Pt3Ni3P2 in P-4m2 was studied in vdW-DF-C09, where its enthalpy of formation equals -0.1 eV/atom.